{"formula": "Sr2BeSi2O7", "sg": "P-421m", "case": "against: Si", "xc": "DD-RSH-CAM", "calculated DD-RSH-CAM band gap [eV]": 9.10}